{"compound": "NiAs-type manganese monoselenide", "method": "hybrid DFT (HSE06)", "formation enthalpy [eV atom⁻¹]": -1.0, "measured": "MnSe (cubic, Fm-3m): formation enthalpy -149 kJ/mol (298 K)"}
{"compound": "potassium vanadium oxide KV3O5", "space_group": "P1, No. 1", "method": "r2SCAN+U", "formation enthalpy [eV atom⁻¹]": -2.4}